First-principles data

According to hybrid DFT (HSE06), ordered CdTe0.5Se0.5 in P-4m2 (remark: doubtful: it includes the strain energy of another functional's geometry) has an E_mix (ref. CdTe and CdSe, both F-43m) of 15.23 meV/atom.